Calculated properties

We ran r²SCAN+U on monoclinic Li₄CuNi₃(PO₄)₄ (Pm, monoclinic) and found that its min. optical phonon freq. (Γ point) is 92 cm^-1.

When orthorhombic SrAu₂SiSe₄ (C222₁, orthorhombic) is calculated with r²SCAN+rVV10, the min. optical phonon freq. (Γ point) is 6 cm^-1 and the highest Γ-point phonon frequency including LO–TO splitting is 412 cm^-1.

When half-Heusler NbFeSb is calculated with r²SCAN+rVV10, the min. optical phonon freq. (Γ point) is 213 cm^-1 and the highest Γ-point phonon frequency including LO–TO splitting is 363 cm^-1.

When tetragonal ScNi₄As₂ (P4₂/mnm, tetragonal) is calculated with r²SCAN, the min. optical phonon freq. (Γ point) is 105 cm^-1 and the highest Γ-point phonon frequency without LO–TO splitting is 301 cm^-1.

When rhombohedral InSbTe₃ (R3m, rhombohedral) is calculated with r²SCAN+rVV10, the min. optical phonon freq. (Γ point) is 10 cm^-1, the highest Γ-point phonon frequency including LO–TO splitting is 205 cm^-1 and the mean polar phonon frequency is 14 cm^-1.

When double perovskite NiMnSc₂O₆ is calculated with r²SCAN+U, the min. optical phonon freq. (Γ point) is 93 cm^-1.

We ran r²SCAN+U on Mn2SiO4 (Pnma) and found that its min. optical phonon freq. (Γ point) is 51 cm^-1.